Computed values

* SrGaPO [P63mc, no. 186]: r2SCAN meta-GGA ΔHf -1.81 eV/atom
* Pb2MnWO6 [Fm-3m]: r2SCAN+U ΔHf -1.84 eV/atom
* Na2CdCl4 [Pbam, no. 55]: r2SCAN meta-GGA ΔHf -1.79 eV/atom
* Mg2VF6 [P42/mnm, no. 136]: r2SCAN+U ΔHf -3.56 eV/atom
* CaAl12Si4O27 [P-3, no. 147]: r2SCAN meta-GGA ΔHf -3.23 eV/atom
* Ta4CN [C2/m, no. 12]: r2SCAN meta-GGA ΔHf -0.83 eV/atom
* layered perovskite K2SrTa2O7: r2SCAN meta-GGA ΔHf -3.01 eV/atom
* Sr3Ca5Te8 [R-3m, no. 166]: r2SCAN+rVV10 ΔHf -1.96 eV/atom
* In2TeSe4 [I4/m, no. 87]: r2SCAN+rVV10 ΔHf -0.49 eV/atom
* MnTiO4 [P21/c, no. 14]: r2SCAN+U ΔHf -2.55 eV/atom
* GaAl2N3 [Cm]: r2SCAN meta-GGA ΔHf -1.30 eV/atom
* Cu2CdSnSe3S [Cm]: r2SCAN meta-GGA ΔHf -0.47 eV/atom
* cubic perovskite TlCoF3: r2SCAN+U ΔHf -2.21 eV/atom
* Sr2GeO4 [Pnma, no. 62]: r2SCAN meta-GGA ΔHf -2.72 eV/atom
* Sb2SeS2 [R-3m]: r2SCAN+rVV10 ΔHf -0.23 eV/atom
* Co2AlSi2 [P-3m1]: r2SCAN meta-GGA ΔHf -0.45 eV/atom
* AgAlCr4S8 [F-43m, no. 216]: r2SCAN meta-GGA ΔHf -1.03 eV/atom
* Mg6SiO8 [Fm-3m]: r2SCAN meta-GGA ΔHf -2.98 eV/atom
* CuGaI4 [I-4, no. 82]: r2SCAN+rVV10 ΔHf -0.45 eV/atom
* CuCr2S4 [Fd-3m, no. 227]: r2SCAN meta-GGA ΔHf -0.89 eV/atom
* HfZrO4 [I41/a, no. 88]: r2SCAN meta-GGA ΔHf -3.73 eV/atom
* K2CuNbS4 [Fddd, no. 70]: r2SCAN+rVV10 ΔHf -1.23 eV/atom
* 4H-BaRhO3 [P63/mmc, no. 194]: r2SCAN meta-GGA ΔHf -1.85 eV/atom
* Ba2As2O5 [P21/c, no. 14]: r2SCAN meta-GGA ΔHf -2.23 eV/atom
* CrP3O9 [P21/c, no. 14]: r2SCAN+U ΔHf -2.43 eV/atom
* MgHgS2 [R3m, no. 160]: r2SCAN meta-GGA ΔHf -0.92 eV/atom
* PrRhC2 [Amm2]: r2SCAN meta-GGA ΔHf -0.38 eV/atom
* Li2CeP2 [P-3m1, no. 164]: r2SCAN meta-GGA ΔHf -1.15 eV/atom
* Ca3CoScO6 [R-3c, no. 167]: r2SCAN+U ΔHf -3.00 eV/atom
* MgPSe2S [C2/m]: r2SCAN+rVV10 ΔHf -0.79 eV/atom
* CuAs2O4 [P42/mbc, no. 135]: r2SCAN meta-GGA ΔHf -1.13 eV/atom
* C15 TaV2 [Fd-3m, no. 227]: r2SCAN meta-GGA ΔHf -0.12 eV/atom